{"formula": "monoclinic RhSiSb", "sg": "C2/m", "xc": "r2SCAN+rVV10", "atomic volume [Å3/atom]": 19}